| compound | symmetry | functional | result | experimental value |
|---|---|---|---|---|
| Heusler MnCo$_{2}$Ge | - | WC | DOS near E$_{F}$ (about ±0.4 eV) 0.406 states/eV per atom; DOS spin polarization near E$_{F}$ 61.52 %; maximum local spin moment 2.920 μ_B | ordered moment 3.6 μB (L21, for Mn) |
| tetragonal La$_{12}$InSn$_{3}$ intermetallic | P4/mmm | r2SCAN+rVV10 | DOS near E$_{F}$ (about ±0.4 eV) 1.142 states/eV per atom | - |